DFT results

Within optB88-vdW//rev-vdW-DF2, AlH2* → AlH* + H* on Al/Cu-terminated θ-CuAl2(101) (remark: this method puts whole depositions too far uphill) is found to have a reaction energy (each species adsorbed separately) of -0.04 eV.